We ran rVV10 on SnGeSTe [Pmn2_1, orthorhombic] (remark: doubtful: two programs disagree under rVV10) and found that its mean electron effective mass is 0.44 m_e.
When HfTiCN [I4_1md, tetragonal] is calculated with HSE06 (remark: without LO-TO splitting), the highest zone-center phonon frequency is 693 cm-1.